formula & method & work of separation [J/m²] & shortest distance across [Å] & contact potential [eV] \\
\hline
LiGa(100) [Fd$\bar{3}$m]/ScPt(110) [Pm$\bar{3}$m] interface & r²SCAN+rVV10 & 1.85 & 2.49 & 0.0879 \\